{"formula": "Ca3Sb2F", "sg": "Pnma", "xc": "r2SCAN+rVV10", "orbital-resolved DOS at E_F for Ca 3d (eV⁻¹ per Ca atom)": 0.074, "orbital-resolved DOS at E_F for Sb 5s (eV⁻¹ per Sb atom)": 0.005, "orbital-resolved DOS at E_F for Sb 5p (eV⁻¹ per Sb atom)": 0.32, "orbital-resolved DOS at E_F for F 2p (eV⁻¹ per F atom)": 0.002}
{"formula": "Mg2NiGe", "sg": "P6_3/mmc", "xc": "r2SCAN", "orbital-resolved DOS at E_F for Ni 3d (eV⁻¹ per Ni atom)": 0.45, "orbital-resolved DOS at E_F for Ge 4s (eV⁻¹ per Ge atom)": 0.025, "orbital-resolved DOS at E_F for Ge 4p (eV⁻¹ per Ge atom)": 0.49}
{"formula": "MgAg6In", "sg": "P4/mmm", "xc": "r2SCAN", "orbital-resolved DOS at E_F for Ag 4d (eV⁻¹ per Ag atom)": 0.039, "orbital-resolved DOS at E_F for In 5s (eV⁻¹ per In atom)": 0.088, "orbital-resolved DOS at E_F for In 5p (eV⁻¹ per In atom)": 0.52}
{"formula": "Ca2Pt6ZnB", "sg": "R-3m", "xc": "r2SCAN", "orbital-resolved DOS at E_F for Ca 3d (eV⁻¹ per Ca atom)": 0.12, "orbital-resolved DOS at E_F for Pt 5d (eV⁻¹ per Pt atom)": 0.27, "orbital-resolved DOS at E_F for Zn 3d (eV⁻¹ per Zn atom)": 0.007, "orbital-resolved DOS at E_F for B 2p (eV⁻¹ per B atom)": 0.30}
{"formula": "Ti6TaBi", "sg": "Amm2", "xc": "r2SCAN", "orbital-resolved DOS at E_F for Ti 3d (eV⁻¹ per Ti atom)": 0.88, "orbital-resolved DOS at E_F for Ta 5d (eV⁻¹ per Ta atom)": 0.65, "orbital-resolved DOS at E_F for Bi 6s (eV⁻¹ per Bi atom)": 0.010, "orbital-resolved DOS at E_F for Bi 6p (eV⁻¹ per Bi atom)": 0.098}
{"formula": "NdMgNi4", "sg": "F-43m", "xc": "r2SCAN", "orbital-resolved DOS at E_F for Nd 5d (eV⁻¹ per Nd atom)": 0.24, "orbital-resolved DOS at E_F for Ni 3d (eV⁻¹ per Ni atom)": 0.65}
{"formula": "Sr2ScTiO6", "sg": "C2/m", "xc": "r2SCAN", "orbital-resolved DOS at E_F for Sr 4d (eV⁻¹ per Sr atom)": 0.042, "orbital-resolved DOS at E_F for Sc 3d (eV⁻¹ per Sc atom)": 0.015, "orbital-resolved DOS at E_F for Ti 3d (eV⁻¹ per Ti atom)": 0.012, "orbital-resolved DOS at E_F for O 2p (eV⁻¹ per O atom)": 0.59}
{"formula": "Zr2ZnGa9", "sg": "P4/mmm", "xc": "r2SCAN", "orbital-resolved DOS at E_F for Zr 4d (eV⁻¹ per Zr atom)": 0.83, "orbital-resolved DOS at E_F for Zn 3d (eV⁻¹ per Zn atom)": 0.017, "orbital-resolved DOS at E_F for Ga 4s (eV⁻¹ per Ga atom)": 0.14, "orbital-resolved DOS at E_F for Ga 4p (eV⁻¹ per Ga atom)": 0.26}
{"formula": "LaMg8Zn4", "sg": "I4/mmm", "xc": "r2SCAN", "orbital-resolved DOS at E_F for La 5d (eV⁻¹ per La atom)": 0.90, "orbital-resolved DOS at E_F for La 4f (eV⁻¹ per La atom)": 0.086, "orbital-resolved DOS at E_F for Zn 3d (eV⁻¹ per Zn atom)": 0.004}
{"formula": "ordered W0.125Mo0.875", "sg": "R-3m", "xc": "r2SCAN", "orbital-resolved DOS at E_F for W 5d (eV⁻¹ per W atom)": 0.36, "orbital-resolved DOS at E_F for Mo 4d (eV⁻¹ per Mo atom)": 0.44}
{"formula": "Ag4Au3Ga", "sg": "Immm", "xc": "r2SCAN", "orbital-resolved DOS at E_F for Ag 4d (eV⁻¹ per Ag atom)": 0.049, "orbital-resolved DOS at E_F for Au 5d (eV⁻¹ per Au atom)": 0.083, "orbital-resolved DOS at E_F for Ga 4s (eV⁻¹ per Ga atom)": 0.14, "orbital-resolved DOS at E_F for Ga 4p (eV⁻¹ per Ga atom)": 0.53}
{"formula": "Mo5Pt3", "sg": "Cmmm", "xc": "r2SCAN", "orbital-resolved DOS at E_F for Mo 4d (eV⁻¹ per Mo atom)": 0.77, "orbital-resolved DOS at E_F for Pt 5d (eV⁻¹ per Pt atom)": 0.31}
{"formula": "ScTi2InN", "sg": "P4/mmm", "xc": "r2SCAN", "orbital-resolved DOS at E_F for Sc 3d (eV⁻¹ per Sc atom)": 0.46, "orbital-resolved DOS at E_F for Ti 3d (eV⁻¹ per Ti atom)": 0.92, "orbital-resolved DOS at E_F for In 5s (eV⁻¹ per In atom)": 0.006, "orbital-resolved DOS at E_F for In 5p (eV⁻¹ per In atom)": 0.068, "orbital-resolved DOS at E_F for N 2p (eV⁻¹ per N atom)": 0.057}
{"formula": "La2Au3Sn6", "sg": "I4mm", "xc": "r2SCAN", "orbital-resolved DOS at E_F for La 5d (eV⁻¹ per La atom)": 0.64, "orbital-resolved DOS at E_F for La 4f (eV⁻¹ per La atom)": 0.13, "orbital-resolved DOS at E_F for Au 5d (eV⁻¹ per Au atom)": 0.10, "orbital-resolved DOS at E_F for Sn 5s (eV⁻¹ per Sn atom)": 0.053, "orbital-resolved DOS at E_F for Sn 5p (eV⁻¹ per Sn atom)": 0.36}
{"formula": "Tl2AgCuBr6", "sg": "P2_1/c", "xc": "r2SCAN+U+rVV10", "orbital-resolved DOS at E_F for Tl 6s (eV⁻¹ per Tl atom)": 0.006, "orbital-resolved DOS at E_F for Tl 6p (eV⁻¹ per Tl atom)": 0.004, "orbital-resolved DOS at E_F for Ag 4d (eV⁻¹ per Ag atom)": 0.26, "orbital-resolved DOS at E_F for Cu 3d (eV⁻¹ per Cu atom)": 0.30, "orbital-resolved DOS at E_F for Br 4p (eV⁻¹ per Br atom)": 0.24}
{"formula": "V3Ni4Pt", "sg": "I4/mmm", "xc": "r2SCAN", "orbital-resolved DOS at E_F for V 3d (eV⁻¹ per V atom)": 1.21, "orbital-resolved DOS at E_F for Ni 3d (eV⁻¹ per Ni atom)": 0.67, "orbital-resolved DOS at E_F for Pt 5d (eV⁻¹ per Pt atom)": 0.43}
{"formula": "skutterudite NdPt4Ge12", "xc": "r2SCAN", "orbital-resolved DOS at E_F for Nd 5d (eV⁻¹ per Nd atom)": 0.49, "orbital-resolved DOS at E_F for Pt 5d (eV⁻¹ per Pt atom)": 0.16, "orbital-resolved DOS at E_F for Ge 4s (eV⁻¹ per Ge atom)": 0.043, "orbital-resolved DOS at E_F for Ge 4p (eV⁻¹ per Ge atom)": 0.58}
{"formula": "Ir2ZnGe", "sg": "P4/mmm", "xc": "r2SCAN", "orbital-resolved DOS at E_F for Ir 5d (eV⁻¹ per Ir atom)": 0.43, "orbital-resolved DOS at E_F for Zn 3d (eV⁻¹ per Zn atom)": 0.007, "orbital-resolved DOS at E_F for Ge 4s (eV⁻¹ per Ge atom)": 0.070, "orbital-resolved DOS at E_F for Ge 4p (eV⁻¹ per Ge atom)": 0.15}
{"formula": "FePt15Zn4", "sg": "P4/mmm", "xc": "r2SCAN", "orbital-resolved DOS at E_F for Fe 3d (eV⁻¹ per Fe atom)": 0.44, "orbital-resolved DOS at E_F for Pt 5d (eV⁻¹ per Pt atom)": 0.84, "orbital-resolved DOS at E_F for Zn 3d (eV⁻¹ per Zn atom)": 0.018}
{"formula": "Eu5Si3", "sg": "I4/mcm", "xc": "r2SCAN", "orbital-resolved DOS at E_F for Eu 5d (eV⁻¹ per Eu atom)": 0.29, "orbital-resolved DOS at E_F for Eu 4f (eV⁻¹ per Eu atom)": 0.91, "orbital-resolved DOS at E_F for Si 3p (eV⁻¹ per Si atom)": 0.34}
{"formula": "GdPtAs", "sg": "P6_3/mmc", "xc": "r2SCAN", "orbital-resolved DOS at E_F for Gd 5d (eV⁻¹ per Gd atom)": 0.28, "orbital-resolved DOS at E_F for Gd 4f (eV⁻¹ per Gd atom)": 0.018, "orbital-resolved DOS at E_F for Pt 5d (eV⁻¹ per Pt atom)": 0.087, "orbital-resolved DOS at E_F for As 4s (eV⁻¹ per As atom)": 0.009, "orbital-resolved DOS at E_F for As 4p (eV⁻¹ per As atom)": 0.094}
{"formula": "TiTa5C6", "sg": "C2/m", "xc": "r2SCAN", "orbital-resolved DOS at E_F for Ti 3d (eV⁻¹ per Ti atom)": 0.61, "orbital-resolved DOS at E_F for Ta 5d (eV⁻¹ per Ta atom)": 0.42, "orbital-resolved DOS at E_F for C 2p (eV⁻¹ per C atom)": 0.14}
{"formula": "HfAu4Al2", "sg": "R-3m", "xc": "r2SCAN", "orbital-resolved DOS at E_F for Hf 5d (eV⁻¹ per Hf atom)": 1.31, "orbital-resolved DOS at E_F for Au 5d (eV⁻¹ per Au atom)": 0.13, "orbital-resolved DOS at E_F for Al 3p (eV⁻¹ per Al atom)": 0.45}
{"formula": "SrY2Mg", "sg": "P4mm", "xc": "r2SCAN", "orbital-resolved DOS at E_F for Sr 4d (eV⁻¹ per Sr atom)": 0.97, "orbital-resolved DOS at E_F for Y 4d (eV⁻¹ per Y atom)": 0.92}